Calculations on the gas-phase protolysis Pt(CH3)2(cod) + (CH3)3CNH2 → Pt((CH3)3CNH)(CH3)(cod) + CH4 (cod: 1,5-cyclooctadiene) with PBE0-D3(BJ)//ωB97X-D3(BJ) (remark: the same calculation in ωB97M-V missed its lab check on activation energies) yield an activation enthalpy ΔH‡ at 298 K for the singlet pathway from isolated reactants of 149.6 kJ/mol.

Calculations on the homogeneous gas-phase silylation step NbBr5 + SiHCl3 → Nb(SiCl3)Br4 + HBr with PW6B95-D3(BJ)//ωB97X-D3(BJ) (remark: not checked against measurements) yield an activation enthalpy ΔH‡ at 298 K for the singlet pathway from isolated reactants of 103.3 kJ/mol.

Calculations on the gas-phase reaction WF6 + PH3 → W(PH2)F5 + HF with ωB97M-V//ωB97X-D3(BJ) (remark: this method missed its lab check on activation energies) yield an activation enthalpy ΔH‡ at 298 K for the singlet pathway from isolated reactants of 170.3 kJ/mol.

Calculations on the gas-phase formation of SiBr3Cl and TiBrCl3 from SiBr4 and TiCl4 via ligand exchange with PW6B95-D3(BJ)//ωB97X-D3(BJ) (remark: not checked against measurements) yield an activation enthalpy ΔH‡ at 298 K for the singlet pathway from isolated reactants of 106.7 kJ/mol.